According to r2SCAN, a (100) slab of TaNiSi₂ (Pmn2₁) (8.2 Å film) has a work function Φ of 4.4 eV.
At the BLYP level, BiSbSn₂O₇ (Imma) shows a hole effective mass (harmonic mean over directions) of 2.322 m_e.
According to BLYP, a (100) slab of Ru₅Si₃ (Pbam) (5.2 Å film) has a density of states N(E) averaged over approximately EF ± 0.2 eV of 0.973 states/eV per atom.
According to LDA, a S substitutional on Br in RbKBrI (R3m) (1 in 7) has an a-axis length of 4.776 Å, a lattice parameter c of 23.20 Å, an average distance from the dopant site to its 6 nearest neighbors of 3.250 Å and a per-atom volume change ΔV/V0 of -0.586 %.
According to PBEsol, Mg₃ZnS₃O (Amm2) has a cell volume per atom of 16 Å^3/atom.
At the r2SCAN level, LaZnO₂ (P4/mmm) (remark: doubtful: the cell and its end members may not have kept one structure) shows a mixing energy relative to ZnO and LaO in the F-43m structure of -200.1 meV atom⁻¹.
According to PBEsol, the (110) surface of Pb2OFCl (Cmme) (5.3 Å film) has an electron affinity χ of 2.6 eV.
According to vdW-DF-C09, a (100) slab of FeAlF₅ (Immm) (7.2 Å film) has a net spin moment of 0.6 Bohr magnetons per atom.
According to PBEsol, PtCuO2 (Pmna) (remark: doubtful) has a formation energy of -0.5 eV per atom.
According to PBE+D3(BJ), an ultrathin sheet of TlGaSSe (P3m1) (2 layers) (remark: doubtful) has a valence band maximum below the vacuum level of 4.6 eV.
According to PBEsol, ordered In₀.₂₅Ga₀.₇₅Sb (Pmm2) has a formation energy of -0.1 eV per atom.
According to LDA, P substituting for O (4-fold site) in Mn2V2O7 (C2/m) (1 in 21) has a cell spin magnetic moment of 29 Bohr magnetons and a largest single-site spin moment (m_max) of 4.486 Bohr magnetons.
At the SevenNet-l3i5 (machine-learned potential) level, a (11-20) slab of CdInAlO₄ (R3m) (5.0 Å film) shows a specific surface energy of 0.9 J m⁻².
At the PBE level, an Al substitutional on Si (site 5 of 5) in ordered Ge₀.₃₇₅Si₀.₆₂₅ (Pm) (1 in 20) shows an a-axis length of 6.846 Å, a b-axis length of 3.958 Å, a lattice parameter c of 6.841 Å, an average distance from the dopant site to its 4 nearest neighbors of 2.460 Å and a per-atom volume change ΔV/V0 of 0.862 %.
At the PBE+D3 level, the (100) surface of Mg5CdO6 (C2/m) (9.2 Å film) shows an electron affinity χ of 3.6 eV.
At the HSE06 level, a (010) slab of alpha-vanadium pentoxide (5.8 Å film) shows an electron affinity χ of 4.8 eV. As measured, V2O5 (Pmmn) has an electron affinity of 6.46 eV.